Calculated properties

We ran DFT (r2SCAN) on cubic cesium lithium molybdate and found that its mass density is 3.19 g/cc, its E_hull (compound itself excluded from the hull) is 75 meV/atom and its atomisation energy per atom is 5.00 eV per atom.

When orthorhombic RbMgPO4 (rubidium magnesium phosphate) in Pna2_1 is calculated with r2SCAN+rVV10, the net magnetic moment μ is 0.00 Bohr magnetons per atom.

When pyrophanite (MnTiO3) in R-3 is calculated with r2SCAN+U, the lowest zone-center optical mode frequency found in either magnetic configuration is 164 cm-1 and the spin-induced phonon frequency shift at the Gamma point is 14 cm-1.

When trigonal AgPbTeI in P3m1 is calculated with hybrid DFT (HSE06), the computed band gap is 1.61 eV.

When hexagonal PrPdZn4 in P-6m2 is calculated with DFT (r2SCAN), the ΔE_f is -0.50 eV per atom.

We ran r2SCAN+rVV10 on CsCu12Se12 in Fmmm and found that its width of the transparency window above the lowest plasmon is 0.16 eV, its bandwidth of hyperbolic dispersion is 0.11 eV, its C* is 50, its CIELAB L* is 44, its red–green coordinate a* is 49 and its CIE b* is -11.

We ran r2SCAN+rVV10 on CdI2 in P42/nmc and found that its net magnetic moment μ is 0.00 Bohr magnetons per atom.

When CsI3Br in P-6m2 is calculated with r2SCAN+rVV10, the ΔE_f is -0.74 eV per atom.

When monoclinic TlBiCl4 in P2/c is calculated with r2SCAN+rVV10, the static dielectric constant ε_0 is 13.3.

We ran r2SCAN+rVV10 on cubic Li2PtTe in F-43m and found that its cell volume per atom is 16.2 Å^3/atom.

We ran r2SCAN+rVV10 on hexagonal NaYI3 in P-6c2 and found that its ΔE_f is -1.39 eV per atom.

We ran PBEsol, fully quasi-harmonic on rhombohedral MgTi3N4 in R-3m and found that its mean linear thermal expansion coefficient at 300 K (full QHA, PBEsol) is 9.0 10⁻⁶/K.